Calculated properties

Formula  Space group  Case  Method  Ionization energy [eV]
BaZn2Sb2(11-20) surface  #164  9.1 Å thick  rMS-RPBEl  3.36